Simulation summary

Formula, Space group, Case, Theory, Remark, Result
triclinic ScAl₄Sb₂P₃, No. 1, -, PBEsol, -, ΔHf -0.40 eV per atom
orthorhombic CdZnHg₂STe₃, No. 38, -1.6% biaxial strain in the (001) plane, HSE06, -, calculated minimum vertical band gap 0.642 eV; strain energy Es 2.675 meV/atom; average of the two in-plane principal stresses (tension taken as positive) -0.828 GPa
1T-HfSe2, P-3m1, +4.5% shear strain between [1-100] and [0001], r2SCAN+D3(BJ), without LO-TO splitting, top zone-centre optical mode 222 1/cm
trigonal SrBeSbH, No. 156, -, r2SCAN, -, calculated minimum vertical band gap 2.419 eV